First-principles data

MACE-MPA-0 (machine-learned potential) predicts that tetragonal Au₂ZnGeTe₄ in I-42m has a single-crystal elastic constant C44 of 11.04 GPa, a ν_VRH of 0.401, a vL (polycrystal) of 2.738 km s⁻¹, a shear sound speed (polycrystalline) of 1.114 km s⁻¹ and an elastic Debye temperature θD of 119.1 K. HISS gives orthorhombic Ta-W-Ag compound TaW₃Ag₂ in Cmmm a calculated E_gap of 0.0 eV. PET-MAD-S 1.6 (machine-learned potential) predicts that trigonal lanthanum aluminum silicide LaAl₂Si₂ in P-3m1 (+2% (0001) biaxial strain) has a lowest zone-center optical phonon frequency (negative if imaginary) of 120.3 1/cm. AM05 predicts that tetragonal strontium bismuth fluoride Sr₂BiF₂ in I4/mmm has a mean density of states in a window of roughly ±0.2 eV centred on EF of 0.150 states/eV per atom. HSE06 predicts that orthorhombic PtNiGeSi in Pmm2 (remark: without LO-TO splitting) has an ω_max(Γ) of 402 1/cm. HSE06 gives rhombohedral sodium silver gallium oxide NaAgGa₂O₄ in R-3m ((2+2) SL) a median of the energy distribution of optical transitions of 7.712 eV. r2SCAN predicts that Au (ε_[110] = +1%, uniaxial) has a density of 18.62 g/cm³, a mean nearest-neighbour distance of 2.912 angstrom, a d_min(Au–first shell) of 2.912 angstrom, a longest center-to-vertex distance in the Au coordination polyhedron of 2.945 angstrom and an avg. transverse strain εT of -0.423 %. Experimentally, unstrained Au (Fm-3m) has a density of 19.3 g/cm³ (pure). PBEsol predicts that tetragonal zirconium palladium antimonide Zr₂PdSb₃ in P-4m2 has a formation enthalpy of -0.7 eV atom⁻¹.